{"formula": "Ba-Ni-Sn compound BaNiSn3", "sg": "I4mm, #107", "xc": "PBEsol with spin–orbit coupling", "phonon energy below which half of the resistivity at 77 K lies [meV]": 11}
{"formula": "Mn3TeO6", "sg": "R-3, #148", "xc": "r²SCAN+U", "mean phonon frequency (Mn) [cm-1]": 190, "mean phonon frequency (Te) [cm-1]": 257, "mean phonon frequency (O) [cm-1]": 428}
{"formula": "cristobalite-type BAsO4", "sg": "I-4, #82", "case": "300 K", "xc": "r2SCAN", "lattice thermal conductivity within one 100 nm grain (a) [W/(m K)]": 22, "lattice thermal conductivity within one 100 nm grain (b) [W/(m K)]": 22, "lattice thermal conductivity within one 100 nm grain (c) [W/(m K)]": 17}
{"formula": "MgSn(PO4)2", "sg": "C2/m, #12", "xc": "r2SCAN", "rms displacement at 298 K (Mg, a) [Å]": 0.076, "rms displacement at 298 K (Mg, b) [Å]": 0.104, "rms displacement at 298 K (Mg, c) [Å]": 0.079, "rms displacement at 298 K (Sn, a) [Å]": 0.062, "rms displacement at 298 K (Sn, b) [Å]": 0.063, "rms displacement at 298 K (Sn, c) [Å]": 0.060}